the orthorhombic AlLaMgNi(110) surface [Cmc21, no. 36] (11.9 Å film) was studied in r²SCAN+rVV10, where its vacuum work function equals 4.1 eV. the rhombohedral Al2As5BGa2(11-20) surface [R3m, no. 160] (5.8 Å film) was studied in GGA-PBEsol, where its vacuum work function equals 4.8 eV.